Calculated properties

Calculations on one Cu adatom on free-standing graphene with an isolated C vacancy at a biaxial tensile strain of 6% (as-landed position, N_sheet = 71 with PBC) with r2SCAN+rVV10 yield a work function (on the atom's side) of 4.68 eV.

Calculations on an unsupported Ø 0.95 nm nanowire with [110] axial orientation, made of TaAs (space group I4₁md) (20-atom Ta₁₀As₁₀ repeat unit) with r2SCAN (remark: this method missed its lab check on elements' work functions; partly reconstructed from the ideal cut; counted from a Fermi level inside its gap) yield a work function of 4.36 eV.

With rev-vdW-DF2, we obtain for an adlayer of CH3 on Si-terminated hexagonal MoSi2(10-11) (1.07 nm² cell) a work function (0.9 per nm²) of 4.71 eV, a mean Bader charge per adsorbate (0.9 per nm²) of -0.61 e, a work function (2.8 per nm²) of 4.36 eV, a mean Bader charge per adsorbate (2.8 per nm²) of -0.63 e, a work function (3.7 per nm²) of 4.30 eV and a mean Bader charge per adsorbate (3.7 per nm²) of -0.63 e.

Calculations on CHC adlayer on the Al-terminated RuAl (100) facet (surface cell area 1.07 nm²) with rev-vdW-DF2 yield a work function (5.6 per nm²) of 3.71 eV, a mean Bader charge per adsorbate (5.6 per nm²) of -1.79 e, a work function (7.4 per nm²) of 3.71 eV, a mean Bader charge per adsorbate (7.4 per nm²) of -1.79 e, a work function (8.4 per nm²) of 3.25 eV and a mean Bader charge per adsorbate (8.4 per nm²) of -1.64 e.

Calculations on an adlayer of CH3 on Si-terminated TiSi(210) (axes b < c < a) (0.97 nm² cell) with rev-vdW-DF2 yield a work function (1.0 per nm²) of 4.16 eV, a mean Bader charge per adsorbate (1.0 per nm²) of -0.70 e, a work function (2.1 per nm²) of 3.79 eV, a mean Bader charge per adsorbate (2.1 per nm²) of -0.72 e, a work function (4.1 per nm²) of 3.57 eV and a mean Bader charge per adsorbate (4.1 per nm²) of -0.67 e.

Calculations on the (112) facet of tetragonal WSi₂, Si-terminated, with adsorbed NH₂ (surface cell area 1.24 nm²) with rev-vdW-DF2 (remark: the surface itself rearranges) yield a work function (9.6 per nm²) of 2.67 eV, a mean Bader charge per adsorbate (9.6 per nm²) of -0.77 e, a work function (11.3 per nm²) of 2.60 eV, a mean Bader charge per adsorbate (11.3 per nm²) of -0.77 e, a work function (12.9 per nm²) of 2.50 eV and a mean Bader charge per adsorbate (12.9 per nm²) of -0.77 e.

Calculations on NO-covered Ru(0001) (surface cell area 1.02 nm²) with rev-vdW-DF2 yield a work function (1.0 per nm²) of 5.58 eV, a mean Bader charge per adsorbate (1.0 per nm²) of -0.66 e, a work function (3.9 per nm²) of 6.16 eV, a mean Bader charge per adsorbate (3.9 per nm²) of -0.58 e, a work function (7.9 per nm²) of 6.49 eV and a mean Bader charge per adsorbate (7.9 per nm²) of -0.50 e.

With rev-vdW-DF2, we obtain for an adlayer of MoCp on Mo(110) (surface cell area 1.75 nm²) (remark: lies above a mixture of thinner and denser layers in rev-vdW-DF2) a work function (1.1 per nm²) of 4.13 eV, a mean Bader charge per adsorbate (1.1 per nm²) of -0.33 e, a work function (2.3 per nm²) of 3.80 eV and a mean Bader charge per adsorbate (2.3 per nm²) of -0.38 e.